Computed values

hydroxylated monoclinic HfO2 (-111) facet with 2.3 terminal OH and 2.3 μ-OH groups per nm², C atom (bonded to O and Co, and to O of the surface) of intact adsorbed Co(CO)3(NO), coverage = 0.76/nm2 by r2SCAN ΔSCF on r2SCAN+rVV10 geometries (remark: not checked against measurements; a bond of the surface opens; less sure, as electrons probably drifted into a level that the hole pulls down) => core-level C 1s binding-energy shift (relative to C bonded to O and Co in gaseous Co(CO)3(NO)) -1.46 eV, final-state (screening) part of the C 1s shift (relative to C bonded to O and Co in gaseous Co(CO)3(NO)) -1.73 eV
Ru(0001) with one hcp-bound O atom per four top-layer Ru atoms (2×2 periodicity), C atom (bonded to 3 H and C; one of 2 alike) of intact adsorbed Hf(MeCp)2Me(OMe), coverage = 0.57/nm2 by PBEsol ΔSCF on r2SCAN+rVV10 geometries (remark: not checked against measurements; at best metastable, as a reacted form is lower) => core-level C 1s binding-energy shift (relative to C bonded to 3 H and C in gaseous Hf(MeCp)2Me(OMe), after adding the adsorbate-free surface's work function) -0.80 eV
α-cristobalite SiO2(101) with 4.9 single silanols per nm², C atom (in C12H31AlN3; bonded to 3 H and C; 1.8 Å above the adsorbate-free surface's top heavy atom; one of 3 alike) of reacted Al(NEt2)3 (turned into C12H31AlN3 (with H from the slab, on O)), coverage 0.61 per nm² by HSE06 ΔSCF on r2SCAN+rVV10 geometries (remark: not checked against measurements; other products may be lower) => core-level C 1s binding-energy shift (relative to C bonded to 3 H and C in gaseous Al(NEt2)3) 0.57 eV